Computed values

Task: estimate the r2SCAN+rVV10 result for the reaction Ga-O + H2S → Ga-SH + H-O of one molecule with one Ga-O bond in amorphous Ga2O3 (at one 2.01 Å bond picked as typical, with the attacked Ga bonded to 6 O, and the leaving O to 3 Ga at angles of 107° and 131° to the bond, with the molecule beside it, before it reacts) (remark: a learned potential made the glass; other bonds change too).
Answer: Ga–O distance (attacked atom to leaving atom) 3.76 Å, interatomic distance from the attacked Ga center to the S of the reacting molecule 2.61 Å, distance between the S of the molecule and the transferred H 1.34 Å and distance between the leaving-group oxygen and the transferring hydrogen 2.55 Å